DFT results

When CuIrF8 [Imm2, #44] (uniaxial [100] strain of -2.25%) is calculated with GGA-PBEsol, the longest Ir–neighbour distance in the first coordination sphere is 1.921 angstrom and the mean transverse strain ε_trans is 0.632 %.
When NiPtIr2Si4 [Pm, #6] (-3% biaxial strain parallel to (100)) is calculated with r²SCAN, the longest Ir–neighbour distance in the first coordination sphere is 2.853 angstrom and the out-of-plane strain ε⊥ for the (100) orientation is 2.383 %.
We ran GGA-PBE on NaLiIr2O4 [P2/m] (+2.4% biaxial strain in the (010) plane) and found that its longest Ir–neighbour distance in the first coordination sphere is 2.120 angstrom and its out-of-plane strain ε⊥ for the (010) orientation is -1.452 %.
We ran GGA-PBE on IrRhO4 [Cmmm, #65] and found that its longest Ir–neighbour distance in the first coordination sphere is 1.999 angstrom.
We ran r²SCAN on Ti3IrSi4 [Pm] (+0.5% biaxial strain in the (001) plane) and found that its longest Ir–neighbour distance in the first coordination sphere is 2.666 angstrom and its out-of-plane strain ε⊥ for the (001) orientation is -0.581 %.
We ran r²SCAN on Mo4IrPt2Ag [Pmm2] and found that its longest Ir–neighbour distance in the first coordination sphere is 2.792 angstrom.
We ran GGA-PBEsol on SrYIr4C4 [F222] (at 6 GPa) and found that its longest Ir–neighbour distance in the first coordination sphere is 2.174 angstrom and its volume strain εV is -2.664 %.
When Ir2Pt2GeSi3 [Pm] (+3% uniaxial strain along [100]) is calculated with r²SCAN, the longest Ir–neighbour distance in the first coordination sphere is 3.051 angstrom and the mean transverse strain ε_trans is -0.820 %.